DFT results

Task: estimate the r2SCAN result for the titanium aluminum nitride TiAlN2 (I41/amd).
Answer: formation energy -1.56 eV per atom

Q: What does LAK on r2SCAN geometries give for an O atom (neighbours Ga at 1.80 Å (which has 3 O), Zn at 1.95 Å (5 O), Zn at 1.99 Å (4 O); 2.61 Å from the defect) at an O vacancy holding one H (charge 0; as H on metal; the missing O was bonded to 1 In and 3 Ga; nearest metals Ga at 1.7 Å, In at 2.2 Å, Ga at 2.3 Å, Ga at 2.4 Å and Ga at 3.0 Å) in amorphous In-Ga-Zn oxide (In:Ga:Zn = 1:3:2) (remark: a learned potential made the glass; this form is never the stable one in HSE06)?
A: The l = 0 component of the spin population in the atom's PAW augmentation sphere is 0.002 electrons and the np↑ − np↓ within the atomic PAW sphere is 0.044 electrons.

Task: estimate the ωB97M(2)//PBE0-D3(BJ) result for the gas-phase reaction Mo(CO)6 → Mo(CO)5 + CO (remark: the same calculation in ωB97M-V missed its lab check).
Answer: ΔH_298K of reaction 167.1 kJ/mol

Task: estimate the HSE06 ΔSCF on r2SCAN geometries result for a complex of hydrogen at an interstitial site and substitutional aluminum in diamond-cubic Ge (at the measured lattice, charge 0, atom: Al with 1 H at 1.69 Å and 3 Ge at 2.41 to 2.43 Å, part of the defect) (remark: such values missed their lab check, which had only other elements; one k-point can split like atoms by about 0.3 eV).
Answer: Al 2p XPS chemical shift vs. Al on the Ge site (q = -1) 0.80 eV

Task: estimate the HSE06 on r2SCAN geometries (VASP) result for the He interstitial at the (4,4) quadruple Shockley stacking fault on the (0001) plane of SiC (P63mc) (4H polytype, Zhdanov numbers counted towards the Si face, charge 0, relative to its lowest site in the bulk) (remark: not checked against measurements).
Answer: defect site energy at a distance of 0.1 Å from the central plane of the fault in the anion-face direction (coordination: 3 Si, 3 C) -0.004 eV

Q: What does optB88-vdW//rev-vdW-DF2 give for the CH3OH adsorbate on Ni(111) (remark: the same calculation in rev-vdW-DF2 missed its lab check)?
A: The chemisorption or physisorption energy (negative if bound) is -0.63 eV and the reaction energy to form it from the gases CH4, H2O and H2 is 0.52 eV.

Q: What does scalar-relativistic r2SCAN give for the Ar–Ag pair (neutral atoms, isolated) (lowest electronic state found, head-on collision, by centre-of-mass energy) (remark: not checked against measurements)?
A: The minimum approach distance at an energy of 1000 eV is 0.577 angstrom and the minimum approach distance at an energy of 3000 eV is 0.3923 angstrom.

Q: What does r2SCAN give for borosilicate glass (4 B : 15 Si) with a single Na interstitial (Fermi level at mid-gap) (remark: not checked against measurements; the glass is a bond-switching model)?
A: The minimum-energy charge state q is 1 e.

Task: estimate the transition-state theory on r2SCAN+rVV10 result for MoOCl4 adsorbed on amorphous Si2N2O with 1.7 NH2, 3.4 OH and 3.4 NH per nm² (1.18 nm² cell, gas at 10 Pa) (remark: not checked against measurements; one patch of a glass that a learned potential made; the slab has a lower form).
Answer: log10 θ_mol,eq (fractional, non-reactive) at 250 °C -3.1

Task: estimate the r2SCAN+rVV10 result for Ru on In's site in In3AlAs4 (P-43m) (an ordered alloy).
Answer: net atomic charge of Ru from Bader analysis, defect charge state +1 0.16 e

Task: estimate the r2SCAN on HSE06 geometries result for a complex of iron at an interstitial site and substitutional indium in Si-I (charge 0, spin 3/2, about C2v symmetry, nucleus: Si with 4 Si at 2.35 to 2.39 Å and 1 Fe at 2.81 Å, 2.81 Å from the atom with the most spin).
Answer: Voronoi spin population of the atom -0.024 electrons

Q: What does r2SCAN give for an H atom (neighbours Zn at 1.70 Å (which has 3 O), In at 2.02 Å (4 O), In at 2.32 Å (5 O); nearest O at 2.72 and 2.92 Å) at an O vacancy holding one H (charge 0; as H on metal; the missing O was bonded to 2 In and 1 Zn; nearest metals Zn at 1.8 Å, In at 2.1 Å, In at 2.3 Å, In at 3.4 Å and Zn at 3.4 Å) in amorphous phase of In-Ga-Zn-O with 2:1:3 cation stoichiometry (remark: not checked against measurements; a learned potential made the glass; it may ionize in a larger cell; this form is never the stable one in HSE06)?
A: The isotropic ¹H HFCC is 96 MHz, the principal hyperfine parameter Aii of ¹H (smallest in magnitude) is 93.0 MHz, the principal value of A(¹H) with the second-largest magnitude is 93.0 MHz and the principal value of A(¹H) with the largest magnitude is 103 MHz.

Q: What does HSE06 on r2SCAN geometries give for an O atom (bonded to 3 In and 1 Zn; 3.34 Å from the defect) at an O vacancy holding one H (charge +1; as H on metal; the missing O was bonded to 3 In and 1 Ga; nearest metals In at 2.0 Å, In at 2.2 Å, In at 2.3 Å, Ga at 2.8 Å and Zn at 3.2 Å) in amorphous In-Ga-Zn oxide (In:Ga:Zn = 3:1:2) (remark: such values missed their lab check; a learned potential made the glass)?
A: The ¹⁷O quadrupolar coupling constant C_Q is 4.20 MHz.

Q: What does rev-vdW-DF2//r2SCAN+rVV10 give for the reaction [C4H12NSi]* + Ru(C6H6)(chd) → [C4H12NSi]Ru(C6H6)* + chd (Ru(C6H6)(chd) = (benzene)(1,3-cyclohexadiene)ruthenium) at a full inhibitor layer of bis(dimethylamino)dimethylsilane (bound by SiMe2(NMe2)2 + H* → SiC4H12N* + C2H7N; 0.7 per nm²) on SiOCH, modeled as methylated amorphous SiO2 with 2.8 Si-CH3 and 1.4 OH per nm² (1.45 nm² cell) (remark: not checked against measurements; from a constrained structure, not a true saddle; one patch of a glass that a learned potential made; the products lie above the transition state; the slab may have a lower form)?
A: The transition-state energy relative to the separated reactants is 1.74 eV.

Task: estimate the rev-vdW-DF2 result for splitting of CH3NC(CH3)(O)NCH3* into co-products CH3NC(CH3)O* and CH3N* on the (111) face of iridium (remark: not checked against measurements).
Answer: reaction energy for separately adsorbed reactants and products -1.72 eV

Task: estimate the r2SCAN-D4/SMD//B3LYP-D4 result for the reaction of HF with Si(OSiH3)F2–OSiH3 (model compound for SiO2) that cleaves the Si–O linkage in aqueous solution (3 further explicit waters, etchant at 1 mol/L, associative path) (remark: this method missed its lab check).
Answer: G(reactant complex) − G(separated reactants) at 25 °C 20.9 kJ/mol, Gibbs free energy of the first transition state (Si-F bond formation and 2 H transfers) relative to the separated reactants at 25 °C 35.2 kJ/mol, relative Gibbs energy of intermediate 1 (adduct, 25 °C, separated reactants = 0) 12.2 kJ/mol, ΔG(IM2) relative to isolated reactants (adduct, T = 25 °C) 32.4 kJ/mol, TS3 free energy vs. free reactants (Si-O bond rupture, 25 °C) 43.1 kJ/mol and Gibbs free energy change from the separated reactants to the product complex at 25 °C 20.2 kJ/mol

Task: estimate the r2SCAN+rVV10 result for an unsupported (011) nanosheet comprising 8 cationic layers of orthorhombic Pca21-Hf0.5Zr0.5O2 (polar axis c, Hf and Zr in alternate planes, with 4 H2O taken up on each face per 37 Å² cell) (remark: not checked against measurements).
Answer: mean Bader charge of H2O bound to no cations (at the polarization's negative face) -0.01 e, ⟨d(M–H2O)⟩ for H2O bound to 1 cation on the P− face 2.28 angstrom and average Bader charge of H2O coordinated to 1 cation on the negatively polarized surface 0.01 e

Task: estimate the LAK on r2SCAN geometries result for an O atom (bonded to 1 In and 2 Ga; 2.74 Å from the defect) at interstitial H (charge -1; as H on metal; nearest metals Ga at 1.6 Å, Ga at 2.6 Å, Ga at 3.1 Å, Ga at 3.2 Å and Ga at 3.3 Å) in a-InGaO (In:Ga = 1:5) (remark: such values missed their lab check; a learned potential made the glass; usually not the lowest form at this charge).
Answer: ¹⁷O quadrupolar coupling constant C_Q 4.17 MHz

Task: estimate the ωB97M-V without VV10//ωB97X-D3(BJ) result for gaseous SnMe(NMe2) (name: (dimethylamido)(methyl)tin).
Answer: magnitude of the dipole moment 0.50 D

Q: What does optB88-vdW//rev-vdW-DF2 give for *O3 → *O2 + *O on Rh(111) predosed with oxygen to 6.0 atoms nm⁻² (1.01 nm² cell) (remark: the same calculation in rev-vdW-DF2 missed its lab check on clean surfaces' barriers)?
A: The transition-state energy relative to the separately adsorbed products is 2.07 eV and the transition-state level on the energy profile, with the gas-phase reactant as zero is -2.30 eV.

Q: What does PBEsol give for Pca2₁ ZrO2 with 12.5% Gd on cation sites, compensated by vacancies on 3.12% of O sites ((111) film at +2% biaxial strain, one quasi-random Zr28Gd4O62 cell) (remark: not checked against measurements; the polar phase is strongly distorted; a more distorted form of the stress-free polar phase is lower; 4f levels left out)?
A: The calculated bandgap (counting any defect levels) is 3.54 eV.

Task: estimate the RPBE on r2SCAN+rVV10 geometries result for one Mg atom on free-standing monolayer h-BN with a four-atom hole (one B and its three neighbours) (remark: not checked against measurements; assumes that the spin changes freely).
Answer: through-sheet diffusion barrier from where the atom lands 1.05 eV

Task: estimate the ωB97M-V//ωB97X-D3(BJ) result for the dipolar dissociation (DD) channel e + SiH3OO → O⁻ + [SiH3O]⁺ + e (gas phase, rearranged cation) (parent molecule: silylperoxyl radical) (remark: not checked against measurements).
Answer: thermochemical threshold at 0 K 7.36 eV

Task: estimate the DD-PBE0 on HSE06 geometries result for a complex of a gallium vacancy and tin on the gallium site in wurtzite GaN (charge -1, spin 1/2, about C1 symmetry, nucleus: Ga with 4 N at 1.92 to 1.96 Å, 1.92 Å from the atom with the most spin, the higher in isotropic coupling's size of 2 such) (remark: the isotropic part lacks core polarization).
Answer: isotropic hf interaction constant a of ⁶⁹Ga -101 MHz and dipolar hyperfine coupling T(⁶⁹Ga) (A∥ = A_iso + 2T) 1.10 MHz